Calculated properties

With HSE06, we obtain for a silicon monovacancy near the interface of Si$_3$N$_4$ with the (001) face of silicon (3.8 Å on the Si side of interface 2, site bonded to 4 Si atoms) (remark: one site in one model; includes a wider rearrangement of the stack; this method missed its lab check) a U_eff = E(q+1) + E(q−1) − 2E(q) at q = -1 of 0.59 eV.
With PBE0-D3(BJ)//ωB97X-D3(BJ), we obtain for the MoS$_2$⁻ + O dissociation channel of electron attachment to an isolated MoOS$_2$ molecule (remark: not checked against measurements) a thermodynamic threshold (T = 0 K) of 3.02 eV.
With DLPNO-CCSD(T)/CBS//B3LYP-D4 plus ωB97M-V/SMD solvation with no outer waters, we obtain for the aqueous equilibrium [Sb(OH)3] + C2H8O7P2 ⇌ [Sb(C2H6O7P2)(OH)(H2O)] + H2O (ligand, in any protonation state: 1-hydroxyethane-1,1-diphosphonate) (remark: not checked against measurements, and ωB97M-V/SMD's mean absolute error on binding constants is 8.1 log units) a decadic logarithm of K$_{eq}$ at 25 °C of 6.5.
Calculations on vacancy-mediated migration of Mg in cubic ruthenium monoaluminide (Pm-3m) (on the Ru sublattice, in a pair with one Ru vacancy) with RPBE on r2SCAN geometries (remark: the same calculation in r2SCAN missed its lab check; an upper bound) yield a diffusion activation energy at constant vacancy concentration of 1.94 eV.
With transition-state theory on rev-vdW-DF2//r2SCAN+rVV10, we obtain for the reaction SiH2Cl2(g) → SiH2Cl* + Cl* (dissociative adsorption) at the two atoms of one dimer (bare Si and bare Si) on H-terminated Si(001)-(2×1) apart from the reaction site, with one Ge atom in the nearest equivalent top-layer site not bonded to the reaction site (slab model with a 2.36 nm² lateral cell) (remark: r2SCAN+rVV10 missed its lab check on barriers) a log10(k/s⁻¹) from the adsorbed state at 800 °C of 11.5 and a log10(k/s⁻¹) from the adsorbed state at 1000 °C of 11.6.
Calculations on the reaction Ru(EtCp)(dmpd)* → Ru(cyclo[C(CHCH3)CHCHCHCH])(dmpd)* + H* on Ru(0001) precovered with 10.1 H per nm² (1.59 nm² cell, dmpd: 2,4-dimethylpentadienyl) with r2SCAN+rVV10//rev-vdW-DF2 (remark: the same calculation in rev-vdW-DF2 missed its lab check on clean surfaces' barriers; the search may have missed a lower arrangement of the layer; any barrier to entering the layer is left out) yield an E$_a$,app (from the gas-phase reactant) of -1.20 eV.
Calculations on an O atom (in C6H15O3Si; bonded to C and Si, and to Hf of the surface; one of 2 alike) of the adsorbed product of the step O-H* + Si(OEt)4 → O-Si(OEt)3* + EtOH on hydroxylated monoclinic HfO2(-111), with 2.3 terminal OH and 2.3 bridging OH per nm² (coverage 0.76 per nm²) with HSE06 ΔSCF on r2SCAN+rVV10 geometries (remark: its lab check passed, but had no case like this; the product may have lower forms) yield an O 1s core ionization energy (relative to the vacuum level of the surface with no adsorbate, calibrated using one experimental peak) of 537.21 eV and an O 1s core-level shift with respect to the substrate line of 2.01 eV.
With CCSD(T)//ωB97X-D3(BJ), we obtain for the gas-phase dissociative ionization e⁻ + GeH3(NMe2) → GeH2(NMe2)⁺ + H + 2 e⁻ (remark: not checked against measurements) a thermodynamic threshold (T = 0 K) of 9.77 eV.